DFT results

* MnPd3 [P63/mmc], neutral He interstitial, 24-atom cell, Pd-rich: PET-OMat-S (machine-learned potential) defect formation energy 7.16 eV
* IrCa4O6 [No. 167], Si substitutional on O, substituted fraction x = 1/24: r²SCAN substitutional energy 5.08 eV
* In2SiO [No. 43]: PBEsol cell volume per atom 21.1 A^3/atom
* Zr2AlN [R-3m], (11-20) surface, 8.0 Å film: optB88-vdW workfunction 2.93 eV
* Pd4Ni [R-3m], neutral Ni-on-Pd antisite (next to 3 Ni and 9 Pd), 35-atom cell, Pd-rich: r²SCAN defect formation energy 0.34 eV
* Zr4VMo5Ir2 [Amm2]: PBEsol heat of formation -0.37 eV/atom
* Ba2PI [No. 166]: vdW-DF3-opt2 (remark: doubtful: it includes the strain energy of another functional's geometry) heat of formation -1.63 eV/atom
* delafossite ScCuO2 [R-3m], Ca substituting for Sc, 1 in 7: r²SCAN unit cell dimension a 3.248 Å, c-axis length 17.08 Å, mean dopant-site bond length (CN = 6) 2.301 Å, change in cell volume per atom 2.331 %
* BiPd8Sr4Sb3 [No. 42]: vdW-DF-C09 (remark: doubtful: it includes the strain energy of another functional's geometry) energy relative to the composition-weighted average of SrPd2Bi and SrPd2Sb in their Pmmn forms 0.484 meV atom⁻¹
* Al4SrO7 [No. 15], Cu substitutional on Al (site 2 of 2), substituted fraction x = 1/16: MACE-MPA-0 (machine-learned potential) substitutional energy 7.17 eV
* Hf5CuZn4 [P4/mmm]: HSEsol calculated bandgap 0.00 eV
* TaZr2S6 [No. 12], nanosheet, N = 2 layers: HSE06+D3(BJ) calculated bandgap 0.00 eV
* AuZr2B2(110) surface [No. 65], 9.1-Å-thick slab: PBEsol workfunction 3.40 eV
* MgZn2S3 [P31m], P substituting for S (next to 4 Zn), 1 in 18: DSH (remark: doubtful: the k-mesh, or the interpolation on it, may be too coarse) calculated largest energy gap near the Fermi level 2.703 eV
* Nb2C [No. 164], Y substitutional on Nb, substituted fraction x = 1/18: r²SCAN average DOS within approximately ±0.4 eV of the Fermi level 0.488 states/eV per atom
* SiP [No. 166], nanosheet, number of layers: 1: HISS conduction band minimum below the vacuum level 3.89 eV
* MoRh2Co [I4/mmm], (100) surface, 5.6 Å film: LDA (remark: doubtful: it includes the strain energy of another functional's geometry) surface energy per unit area 3.53 J/m²
* RuCrNbTa(110) surface [No. 99], 10.9-Å-thick slab: MACE-MPA-0 (machine-learned potential) surface energy per unit area 2.19 J/m²
* Mo2V [No. 63]: PBEsol average DOS within approximately ±0.4 eV of the Fermi level 0.589 states/eV per atom
* Bi3Mg4Cs [No. 123], neutral Bi vacancy (4-fold site), cell size N_atoms = 32: r²SCAN net spin magnetisation per cell 1 μ_B, largest on-site spin moment 0.087 μ_B
* Cd4Mg2S3Se3 [No. 156], neutral O interstitial, cell size N_atoms = 36: HSE06 maximum host-atom displacement Δr_max 0.828 Å
* GaSc6N7 [No. 139], Mg substitutional on Sc (site 1 of 3), dopant: Mg, 16.7%: r²SCAN calculated largest energy gap near the Fermi level 0.476 eV, calculated highest occupied to lowest unoccupied eigenvalue gap 0.000 eV
* CrMn2CGe(100) surface [No. 140], 10.4-Å-thick slab: PBEsol average DOS within approximately ±0.2 eV of the Fermi level 0.815 states/eV per atom, spin polarization around the Fermi energy 5.60 %
* ZnAuMg6 [No. 139]: HSE06 calculated bandgap 0.00 eV
* AlBa2 [No. 12]: PBEsol cell volume per atom 45.4 A^3/atom
* Ir2ZrSi, film, in (001) orientation,, film thickness ~10 Å, plane indexed on the ordered lattice, Ni replacing the outermost Ir atoms: PBEsol average DOS within approximately ±0.2 eV of the Fermi level 0.554 states/eV per atom
* NiSrSi3(100) surface [No. 107], 12.4-Å-thick slab: MGGAC (remark: doubtful) average DOS within approximately ±0.2 eV of the Fermi level 0.319 states/eV per atom
* Bi2Te3 [Pnma], sheet, 2 layers: MACE-MPA-0+D3(BJ) (machine-learned potential) energy of cleavage 0.58 J/m²
* chalcopyrite SnCdAs2, Cu substitutional on Sn, substituted fraction x = 1/8: PBEsol substitutional energy 1.58 eV
* GaAuZr(11-20) surface [No. 187], 6.5-Å-thick slab: r²SCAN mean distance to the closest neighbouring atom 2.664 Å, separation of the film's two opposite outermost atomic planes 4.848 Å, minimum nearest-neighbour distance 2.555 Å
* ordered AgAlS0.5Se1.5(100) surface [No. 5], 16.3-Å-thick slab: r²SCAN VBM depth below vacuum 6.50 eV
* RbO3(010) surface [No. 14], 8.5-Å-thick slab: HSE06 calculated bandgap 0.00 eV